α-GeSe, point defect Cu_i by r2SCAN+rVV10 => nearest-neighbor Cu-Ge distance (charge state +1) 2.31 angstrom, nearest-neighbor Cu-Ge distance (charge state -1) 2.31 angstrom